Calculated properties

[DFT-HSE06] NaLi2CeBr6 (R3): calculated energy band gap = 4.83 eV
[DFT-r2SCAN] Ti6TaIn3 (P2_1/m): calculated energy band gap = 0.00 eV
[DFT-HSE06] Ce4FeO10 (P2/c): calculated energy band gap = 2.12 eV
[DFT-HSE06] Na2SO3 (sodium sulfite) (P-3): calculated energy band gap = 6.44 eV